Formula; Method; ΔE vs. binaries [meV/atom]
In4AsP2Sb at −2% strain; PBEsol; 35.6